HSE06 run on wurtzite AlN, S-for-N substitution paired with a Ti-for-Al substitution, charge +1, spin 1/2, about Cs symmetry, nucleus: N with 3 Al at 1.88 to 1.91 Å and 1 Ti at 1.91 Å, 1.91 Å from the atom with the most spin finished: ¹⁴N principal hyperfine coupling constant (smallest in magnitude) = -2.41 MHz, ¹⁴N principal hyperfine coupling constant (middle by magnitude) = -3.08 MHz, ¹⁴N HFC tensor principal value of greatest magnitude = -3.31 MHz, core-polarization correction to the ¹⁴N Fermi-contact hyperfine coupling = 1.33 MHz